{"compound": "tetragonal Sc2FeIr4SiB2", "space_group": "P4/mbm", "method": "DFT (r2SCAN)", "volume [Å³ per atom]": 12.5}
{"compound": "monoclinic Ca2Mn2Si2C", "space_group": "C2/m", "method": "DFT (r2SCAN)", "volume [Å³ per atom]": 17.1}